At the r²SCAN level, MgMoO$_{4}$·H$_{2}$O in No. 2 shows an electron m* at 41° relative to the c axis of 3.6 mₑ, an effective mass of electrons at an angle of 28° to the normal of the (100) plane of 5.7 mₑ and an effective electron mass at 45° to the ab-plane normal of 18 mₑ.

At the r²SCAN level, BaGa$_{2}$(P$_{2}$O$_{7}$)$_{2}$ in No. 2 shows a K/μ of 1.30, a speed of longitudinal sound waves of 5.93 km s⁻¹, a shear-wave speed c$_{s}$ of 3.66 km s⁻¹, a Debye velocity of 4.03 km s⁻¹, a T$_{Debye}$ of 510 K and a κ$_{L}$,min of 1.3 W m-1 K-1.

According to HSE, Na$_{10}$CaSn$_{12}$ in No. 217 has a calculated band gap of 1.0 eV.

At the r²SCAN level, BiRh2Se2 in P21/m shows a plasma frequency ω$_{p}$ of 3.01 eV, a square root of the mean-square Fermi velocity of 3.79 ×10⁵ m/s, a ρ·λ of 22.7 ×10⁻¹⁶ Ω m², a smallest principal plasma frequency of 2.06 eV, a plasma frequency along the direction where it is highest of 3.81 eV and a ρλ product along the best axis of 14.6 ×10⁻¹⁶ Ω m².

At the r²SCAN level, Fe$_{2}$PtO in No. 5 shows a logarithmic derivative of the magnetic moment with respect to volume of 0.12 and a bulk modulus under hydrostatic loading of 134 GPa.

According to r²SCAN, Gd4Au2O9 in Pbcn has an electron effective mass along the c axis of 0.99 mₑ, an electron effective mass m$_{e}$* along the a direction of 1.6 mₑ and an effective mass of electrons along the crystallographic b axis of 3.2 mₑ.

At the r²SCAN level, K$_{2}$Na$_{2}$ThO$_{4}$ in No. 12 shows an electron DOS mass m$_{de}$ of 0.65 mₑ, an effective DOS N$_{c}$ (T = 300 K) of 1.3e+19 cm^-3, an energy separation to the next conduction band of 2.47 eV, an effective mass of a hole (m*$_{h}$) of 7.3 mₑ, a hole DOS effective mass of 14 mₑ and a N$_{V}$ (300 K) of 1.4e+21 cm^-3.

At the r²SCAN level, Ca2Zn4In3Al in P-4m2 shows a Zn 3d electron count per atom (filled states) of 10, an occupied Zn 3d band centre relative to E$_{F}$ of -7.52 eV, an In 5s electron count per atom (filled states) of 1.5, an occupied In 5s band centre relative to E$_{F}$ of -5.83 eV, an In 5p electron count per atom (filled states) of 3.2 and an occupied In 5p band centre relative to E$_{F}$ of -2.45 eV.